First-principles data

Crystal; Symmetry; Functional; Reciprocal screening length [Å⁻¹]
Sr3Al3N5; P-1; a fit to the RPA's screening (on r2SCAN's bands); 1.33
LiSiBO4; I-4, tetragonal; a fit to the RPA's screening (on r2SCAN's bands); 1.47
InAsSe; Pnma, orthorhombic; a fit to the RPA's screening (on r2SCAN's bands); 1.19
ilmenite-type zinc metatitanate; R-3, rhombohedral; a fit to the RPA's screening (on r2SCAN's bands); 1.47
HgCd7Te8 (mercury cadmium telluride); F-43m, cubic; a fit to the RPA's screening (on r2SCAN's bands); 1.12
AlB15Se16; Cm, monoclinic; a fit to the RPA's screening (on r2SCAN's bands); 1.28
Mg2ZnS3 (magnesium zinc sulfide); Cc, monoclinic; a fit to the RPA's screening (on r2SCAN's bands); 1.22
Mg2Ge3O8; P4_332, cubic; a fit to the RPA's screening (on r2SCAN's bands); 1.41
neodymium tin oxide; Fd-3m, cubic; a fit to the RPA's screening (on r2SCAN's bands); 1.40
Li2BaTe2 (lithium barium telluride); I4/mmm, tetragonal; a fit to the RPA's screening (on r2SCAN's bands); 1.14
La3BiSe6 (lanthanum bismuth selenide); Pnnm, orthorhombic; a fit to the RPA's screening (on r2SCAN's bands); 1.24
Y3AlO6; Cmc21; a fit to the RPA's screening (on r2SCAN's bands); 1.42
AgAlTe2; I-42d; a fit to the RPA's screening (on r2SCAN's bands); 1.16
Ga3AlO6 (gallium aluminum oxide); R-3, rhombohedral; a fit to the RPA's screening (on r2SCAN's bands); 1.49
YTa3O9 (yttrium tantalum oxide); P2_1/m, monoclinic; a fit to the RPA's screening (on r2SCAN's bands); 1.39
Al4B6O15; R3; a fit to the RPA's screening (on r2SCAN's bands); 1.45
MoAs2O7; P2_1/c, monoclinic; a fit to the RPA's screening (on r2SCAN's bands); 1.32
KZr2As3O12; R-3c, rhombohedral; a fit to the RPA's screening (on r2SCAN's bands); 1.27
cubic carnegieite AlNaSiO4; -; a fit to the RPA's screening (on r2SCAN's bands); 1.32
BaHfN2 (barium hafnium nitride); P4/nmm, tetragonal; a fit to the RPA's screening (on r2SCAN's bands); 1.36
Zn3MoN4; Pmn21; a fit to the RPA's screening (on r2SCAN's bands); 1.39
Ba5Ta4O15 (barium tantalum oxide); P-3m1, trigonal; a fit to the RPA's screening (on r2SCAN's bands); 1.41
CdMg2TeSe2; Cmc2_1, orthorhombic; a fit to the RPA's screening (on r2SCAN's bands); 1.14
Ag2HgSe2 (silver mercury selenide); C2/m, monoclinic; a fit to the RPA's screening (on r2SCAN's bands); 1.22